Crystal & Symmetry & System & Method & Average volume per atom [A^3/atom] \\
\hline
Se5Te & C2 & -3% biaxial strain in the (010) plane & LDA & 23.9 \\